Computed values

[rev-vdW-DF2] dissociation of adsorbed IrCl(CO)2 into adsorbed Ir(CO)2 and Cl on the Al/Ir-terminated IrAl(110) surface: Ir-Cl bond length in the transition state (breaking bond) = 3.21 Å, absolute value of the transition-state imaginary frequency, frozen slab = 24 cm^-1, q_ads(TS), net Bader charge = -1.63 e, zero-point energy correction to the forward activation energy = 0.00 eV
[LAK ΔSCF on r2SCAN geometries] HfO2 (amorphous) between the (111) faces of two platinum electrodes, Hf atom (bonded to 6 O at 2.04 to 2.16 Å; 2.9 Å into the amorphous HfO2 from the electrode's outer plane) in a stack (remark: atoms' shifts narrowly missed their lab check; one small model of the interface; the stack has a lower, rebuilt form; the oxide's binding energies are probably too high): Fermi-referenced Hf 4f binding energy of the solid minus the vacuum-referenced value for HfF4 gas = -9.74 eV
[r2SCAN+rVV10] Hf(0001) substrate with a pseudomorphic Os coating: film strain from lattice mismatch, own HCP (0001) reference (+ = tensile, − = compressive) = 16.7 %
[r2SCAN+rVV10] isolated Ta atom on free-standing monolayer 1H-MoS2 containing a tilt grain boundary of misorientation angle 21.8° made of 5- and 7-membered rings with S-S homoelemental bonds, at its landing site (remark: this method missed its lab check): vertical distance from the sheet midplane = 0.00 Å
[r2SCAN + harmonic transition-state theory] tetragonal NbAl3 intermetallic [I4/mmm], interstitial F (F_i) diffusion, slowest direction, parallel to [001] (remark: not checked against measurements; a lower path may have been missed; the barrier differs much at the rougher settings that chose the path): log₁₀ D (D in m²/s) at 100 °C = -22.5, log₁₀ D (D in m²/s) at 400 °C = -15.3, log₁₀ D (D in m²/s) at 800 °C = -12.0, apparent activation energy of the diffusion coefficient at 400 °C = 1.19 eV, log₁₀ of the diffusivity prefactor in m²/s at 400 °C = -6.4
[r2SCAN+rVV10] bare TiN(100) surface, reaction [C2H2N3]* + Ru(EtCp)2 → EtCp* + [C2H2N3]Ru(EtCp)* (Ru(EtCp)2 = bis(ethylcyclopentadienyl)ruthenium) at a full inhibitor layer of 1,2,4-triazole (bound by triazole → C2H2N3* + ½ H2; 5.6 per nm²), slab cell with a surface area of 1.78 nm² (remark: not checked against measurements; from a constrained structure, not a true saddle): ΔETS (vs. separated reactants) = 8.09 eV, ETS − EIS, with the adsorbed state as initial state (IS) = 9.09 eV
[LAK on r2SCAN geometries] amorphous Ga-Zn-O with Ga:Zn = 1:1, Zn atom (bonded to 4 O; 3.02 Å from the defect) at an O vacancy holding one H (charge +1; as H on metal; the missing O was bonded to 2 Ga and 2 Zn; nearest metals Zn at 1.8 Å, Zn at 2.0 Å, Ga at 2.5 Å, Zn at 3.0 Å and Ga at 3.0 Å) (remark: such values missed their lab check; a learned potential made the glass): zinc-67 quadrupolar coupling C_Q = 25.4 MHz
[r²SCAN] an O vacancy holding one H in amorphous In-Ga-Zn oxide (In:Ga:Zn = 1:3:6), charge 0, with H bonded to Ga at 1.59 Å, Zn at 1.72 Å, and 2.29 Å from the nearest O (remark: a learned potential made the glass): net charge on H by Bader partitioning = -0.46 e
[r2SCAN on HSE06 geometries] cubic C [Fd-3m], substitutional Al dopant, charge 0, spin 1/2, about C3v symmetry, nucleus: C with 3 C at 1.49 to 1.50 Å and 1 Al at 1.84 Å, with the most spin (remark: in a test radical the isotropic part was over 25% off the all-electron value): ¹³C isotropic hyperfine parameter a_iso = 45.4 MHz, axial component b of the carbon-13 hyperfine tensor (A∥ = a + 2b) = 34.4 MHz
[GGA-PBEsol] Pca2₁ ZrO2 with 18.8% Fe on cation sites, compensated by vacancies on 4.69% of O sites, zero stress, single Zr26Fe6O61 SQS, homogeneous polarization switching via Pbcm, O ions crossing the cation planes (remark: not checked against measurements): activation barrier for ferroelectric switching = 115.5 meV per formula unit, reaction energy of polarization switching, E_final − E_initial, without dopant rearrangement = 19.9 meV per formula unit, half the switched polarization along c = 74.7 μC cm⁻²
[HSE] a-InGaZnO (In:Ga:Zn = 10:1:1) with one O atom replaced by N, O site originally coordinated by Ga (1.87 Å) and two In (2.19 and 2.31 Å) (remark: a learned potential made the glass; not checked against measurements, and a related check on crystals missed; one site in one model): O vacancy filling energy relative to ½N2 (q = 0 empty, q = -1 filled, EF at the CBM, negative if exothermic) = 0.49 eV, O vacancy filling energy relative to ½N2 (q = +2 empty, q = -1 filled, EF at the CBM, negative if exothermic) = 1.42 eV
[transition-state theory with Eckart tunneling on ωB97M-V//ωB97X-D3(BJ)] oxidative addition PtCl2(CO)2(g) + SiH2Cl2(g) → PtH(SiHCl2)Cl2(CO)2(g) (remark: this method missed its lab check on rates; may be far slower at low pressure): decadic logarithm of the fraction of reactive collisions in the infinite-pressure limit at 100 °C = -17.5, decadic logarithm of the fraction of reactive collisions in the infinite-pressure limit at 200 °C = -14.9, decadic logarithm of the fraction of reactive collisions in the infinite-pressure limit at 300 °C = -13.2, decadic logarithm of the fraction of reactive collisions in the infinite-pressure limit at 400 °C = -12.0